With RPBE at r²SCAN's lattice, we obtain for the (V_O + N_O) complex in cubic O3Y2 (q = +1, point group C1) a bond length N-Y (the shortest at the defect) of 2.162 Å.